AlCl3 (space group C2/m) / derived from perturbation theory for the dielectric response (r²SCAN) / in-plane birefringence 0.001
hexagonal H6HfNa2 (space group P-62m) / hybrid DFT (HSE06) / theoretical bandgap 4.7 eV